DFT results

Calculations on BaAu2Zn3 in #12 (compare: structure) with RPBE against the same structure relaxed again yield an energy in RPBE above the lower structure in its try's report of 31 meV per atom.
Calculations on Heusler CuAuZn2 (compare: structure) with RPBE against the same structure relaxed again yield an energy in RPBE above the lower structure in its try's report of 11 meV per atom.
With RPBE against the same structure relaxed again, we obtain for monoclinic CoGe (compare: structure) an energy in RPBE above the lower structure in its try's report of 4 meV per atom.
With RPBE against the same structure relaxed again, we obtain for PrPdZn in #189 (compare: structure) an energy in RPBE above the lower structure in its try's report of 5 meV per atom.